DFT results

| formula | space group | case | method | remark | formation energy [eV] |
|---|---|---|---|---|---|
| Zr2Ga | P63/mmc | neutral Zr interstitial, 36-atom cell, Ga-rich | DFT (PBEsol) | - | 5.28 |
| trigonal NiSe | P3̄m1 | V_Ni× defect, 36-atom simulation cell, Ni-rich chemical potentials | PET-OMat-S (machine-learned potential) | doubtful: it includes the strain energy of another functional's geometry | 0.96 |